With LDA, we obtain for TiTa2Si4Ge2 (P1) (remark: doubtful: it includes the strain energy of another functional's geometry) an energy of mixing from TiTa2Ge6 and TiTa2Si6 in the C222 structure of 17.99 meV/atom.